crystal; symmetry; functional; remark; result; lab value
Fe2VO4; Cmmm, orthorhombic; r2SCAN+U; -; "largest atomic moment 3.40 μB; magnetisation 0.15 T; lead of parallel spins over the best other order -36 meV per magnetic atom"; Fe2VO4 (spinel, Fd-3m): saturation moment per atom 0.103 μB (4.2 K)
LiMnCrS4; Imma, orthorhombic; DFT-PBE; -; "largest atomic moment 2.93 μB; magnetisation 0.56 T; size of the spin polarisation at Fermi level 28 %; lead of parallel spins over the best other order 1.6 meV per magnetic atom"; -
KCr(CO3)2; R-3, rhombohedral; r2SCAN+U; the magnetic order is undecided; "largest atomic moment 2.47 μB; magnetisation 0.29 T; lead of parallel spins over the best other order 0.0 meV per magnetic atom"; -
KMnO2; Pmmn, orthorhombic; r2SCAN+rVV10; -; "largest atomic moment 3.20 μB; magnetisation 0.00 T; lead of parallel spins over the best other order -84.6 meV per magnetic atom"; -
URhB4; Cmmm; DFT (r2SCAN); the magnetic order is undecided; "largest atomic moment 1.76 μB; magnetisation 0.42 T; size of the spin polarisation at Fermi level 56 %; lead of parallel spins over the best other order 3 meV per magnetic atom"; -
GdPtSn; P-62m; DFT (r2SCAN); -; "largest atomic moment 7.07 μB; magnetisation 1.27 T; size of the spin polarisation at Fermi level 6 %; lead of parallel spins over the best other order 1 meV per magnetic atom"; -
Be4Ni2N3; P-3m1; DFT-PBE; -; "largest atomic moment 0.92 μB; magnetisation 0.32 T; size of the spin polarisation at Fermi level 10 %; lead of parallel spins over the best other order 0.0 meV per magnetic atom"; -
Ce3HgN; Pm-3m, cubic; DFT-PBE; -; "largest atomic moment 0.64 μB; magnetisation 0.24 T; size of the spin polarisation at Fermi level 39 %; lead of parallel spins over the best other order 17 meV per magnetic atom"; -
LiNd2WO6; P21/c; DFT-PBE; 4f moments left out; "largest atomic moment 0.37 μB; magnetisation 0.09 T; size of the spin polarisation at Fermi level 99 %; lead of parallel spins over the best other order 5 meV per magnetic atom"; -
Cd3Mn2O5; R-3m; r2SCAN+U; -; "largest atomic moment 4.29 μB; magnetisation 0.00 T; size of the spin polarisation at Fermi level 0.0 %; lead of parallel spins over the best other order -9 meV per magnetic atom"; -
CuGeSiO5; Imm2, orthorhombic; r2SCAN+rVV10; -; "largest atomic moment 0.69 μB; magnetisation 0.00 T; lead of parallel spins over the best other order -4 meV per magnetic atom"; -
Cs2TcNCl5; I4mm, tetragonal; r2SCAN+rVV10; -; "largest atomic moment 0.42 μB; magnetisation 0.00 T; lead of parallel spins over the best other order -6 meV per magnetic atom"; -
K2CuCd2O2(CO3)2; Cmce; DFT (r2SCAN); -; "largest atomic moment 0.52 μB; magnetisation 0.00 T; lead of parallel spins over the best other order -84 meV per magnetic atom"; -
NiFeO3; R3; DFT (r2SCAN); -; "largest atomic moment 3.70 μB; magnetisation 0.50 T; lead of parallel spins over the best other order -183 meV per magnetic atom"; -
Cu3Si2Te2O13; P-1, triclinic; r2SCAN+D4; the magnetic order is undecided; "largest atomic moment 0.69 μB; magnetisation 0.03 T; lead of parallel spins over the best other order -10.3 meV per magnetic atom"; -
Y2MnS4; Cmc2_1, orthorhombic; DFT-PBE; -; "largest atomic moment 4.17 μB; magnetisation 0.00 T; lead of parallel spins over the best other order -29 meV per magnetic atom"; -
TiMoBr6; P42/m; r2SCAN+U+rVV10; the magnetic order is undecided; "largest atomic moment 2.26 μB; magnetisation 0.00 T"; -
Mg2NiO2(BO3); Pbam, orthorhombic; r2SCAN+U; -; "largest atomic moment 1.04 μB; magnetisation 0.00 T; lead of parallel spins over the best other order -8.2 meV per magnetic atom"; -
CaEuSi4; P-3m1; DFT (r2SCAN); -; "largest atomic moment 6.77 μB; magnetisation 0.63 T; size of the spin polarisation at Fermi level 29 %; lead of parallel spins over the best other order 0.0 meV per magnetic atom"; -
KBa2CoO5; I4/mcm, tetragonal; r2SCAN+U; -; "largest atomic moment 2.80 μB; magnetisation 0.38 T; size of the spin polarisation at Fermi level 54 %; lead of parallel spins over the best other order 64 meV per magnetic atom"; -
V3ClF5; Cmmm, orthorhombic; DFT (r2SCAN); -; "largest atomic moment 2.27 μB; magnetisation 0.00 T; lead of parallel spins over the best other order -4 meV per magnetic atom"; -
GdUIr4; F-43m, cubic; DFT (r2SCAN); -; "largest atomic moment 7.18 μB; magnetisation 1.02 T; size of the spin polarisation at Fermi level 39 %; lead of parallel spins over the best other order 39 meV per magnetic atom"; -
TlFe4Te5; C2/m, monoclinic; DFT (r2SCAN); -; "largest atomic moment 3.22 μB; magnetisation 0.00 T; lead of parallel spins over the best other order -186 meV per magnetic atom"; -
V2Fe3Ni9P7; P-6, hexagonal; DFT (r2SCAN); the magnetic order is undecided; "largest atomic moment 2.07 μB; magnetisation 0.19 T; size of the spin polarisation at Fermi level 9 %; lead of parallel spins over the best other order -9 meV per magnetic atom"; -